DFT results

formula  symmetry  method  DOS within ~0.2 eV of EF [states/eV per atom]  average electron speed at the Fermi level [10⁵ m/s]  maximum spin magnetic moment on a single atom [Bohr magnetons]
rhombohedral NiIrCa2  R3m  optB88-vdW  1.078  2.216  0.000